Simulation summary

## NaLiAu2Pb2Te4 (P2)
PBEsol results
formation energy: -0.40 eV/atom